DFT results

Q: What does HSE06 give for V(Se) in wurtzite beryllium selenide (remark: further charges may be stable)?
A: The (2+/0) charge transition level above the VBM is 1.73 eV, the (2+/0) charge transition level below the CBM is 2.39 eV, the (0/2-) charge transition level above the VBM is 3.31 eV and the (0/2-) charge transition level below the CBM is 0.81 eV.

Task: estimate the r²SCAN with HSE06 band edges result for P(Sn) in chalcopyrite zinc tin diphosphide [No. 122].
Answer: N_unpaired (q = +1) 0.00, N_unpaired (q = 0) 1 and N_unpaired (q = -1) 0.00